Simulation summary

Formula  Space group  Theory  Remark  Result
Sc4HfPd5  P4/mmm  PET-OMat-S (machine-learned potential)  -  shear modulus (Hill average) 33.50 GPa; Young's modulus (Hill average) 91.31 GPa; elastic constant C11 140.8 GPa; elastic constant C12 98.20 GPa; elastic constant C13 95.32 GPa; elastic constant C33 139.4 GPa
Ni$_{4}$PtCo  Cmmm  SevenNet-0 (machine-learned potential)  -  shear modulus (Hill average) 66.83 GPa; Young's modulus (Hill average) 184.7 GPa; Poisson's ratio (Hill average) 0.382; longitudinal speed of sound in a polycrystal 5.503 km/s; transverse speed of sound in a polycrystal 2.407 km/s; elastic Debye temperature 356.2 K
RhAsTe  P2$_{1}$3  BEEF-vdW  -  shear modulus (Hill average) 68.15 GPa; Young's modulus (Hill average) 168.7 GPa; elastic constant C11 227.6 GPa; elastic constant C12 47.12 GPa; elastic constant C44 56.41 GPa; Poisson's ratio (Hill average) 0.238
MnFeCo20Ni2  Amm2  MEAM (force field)  -  shear modulus (Hill average) 84.39 GPa; Young's modulus (Hill average) 222.2 GPa; highest zone-centre vibration of the computed cell 310.0 cm⁻¹; energy of mixing from FeCo10Ni and MnCo10Ni in the Pmm2 structure -2.045 meV/atom; Poisson's ratio (Hill average) 0.317; longitudinal speed of sound in a polycrystal 5.990 km/s
In$_{5}$Tl$_{3}$Te$_{4}$  P3m1  PET-OMAD-S (machine-learned potential)  -  shear modulus (Hill average) 12.56 GPa; Young's modulus (Hill average) 32.40 GPa; highest zone-centre vibration of the computed cell 115.1 cm⁻¹; energy of mixing from In2Te and Tl2Te in the P-3m1 structure 6.672 meV/atom; Poisson's ratio (Hill average) 0.290; longitudinal speed of sound in a polycrystal 2.370 km/s
ZnIr$_{3}$  Imm2  PET-OMat-S (machine-learned potential)  -  shear modulus (Hill average) 106.9 GPa; Young's modulus (Hill average) 283.4 GPa; Poisson's ratio (Hill average) 0.326; longitudinal speed of sound in a polycrystal 4.730 km/s; transverse speed of sound in a polycrystal 2.404 km/s; elastic Debye temperature 329.6 K
Ni$_{2}$Ti$_{3}$Si$_{4}$  C2/m  MACE-MPA-0 (machine-learned potential)  -  shear modulus (Hill average) 73.43 GPa; Young's modulus (Hill average) 188.6 GPa; Poisson's ratio (Hill average) 0.284; longitudinal speed of sound in a polycrystal 6.945 km/s; transverse speed of sound in a polycrystal 3.812 km/s; elastic Debye temperature 529.7 K
Hg$_{2}$CdTe$_{3}$  Cmc2$_{1}$  PET-OMAD-S (machine-learned potential)  -  shear modulus (Hill average) 11.28 GPa; Young's modulus (Hill average) 30.86 GPa; highest zone-centre vibration of the computed cell 148.6 cm⁻¹; energy of mixing from CdTe and HgTe in the P63mc structure 3.125 meV/atom; Poisson's ratio (Hill average) 0.368; longitudinal speed of sound in a polycrystal 2.741 km/s
Ca2Ag  I4/mmm  MACE-MPA-0 (machine-learned potential)  -  shear modulus (Hill average) 14.50 GPa; Young's modulus (Hill average) 36.21 GPa; elastic constant C11 47.81 GPa; elastic constant C12 12.73 GPa; elastic constant C13 15.40 GPa; elastic constant C33 35.08 GPa
SrCuGa2Al  I-4m2  MACE-MPA-0 (machine-learned potential)  -  shear modulus (Hill average) 30.88 GPa; Young's modulus (Hill average) 78.12 GPa; elastic constant C11 99.98 GPa; elastic constant C12 20.92 GPa; elastic constant C13 42.44 GPa; elastic constant C33 87.61 GPa
InBPSb  P3m1  DFT (r2SCAN)  -  shear modulus (Hill average) 50.13 GPa; Young's modulus (Hill average) 123.6 GPa; elastic constant C11 148.2 GPa; elastic constant C12 40.84 GPa; elastic constant C13 27.39 GPa; elastic constant C33 210.9 GPa
Co$_{9}$LaMg$_{2}$  R-3m  PET-OMat-S (machine-learned potential)  doubtful: the cell is unstable against strain in DFT  shear modulus (Hill average) 39.62 GPa; Young's modulus (Hill average) 106.2 GPa; elastic constant C11 153.2 GPa; elastic constant C12 92.96 GPa; elastic constant C13 75.48 GPa; elastic constant C33 204.0 GPa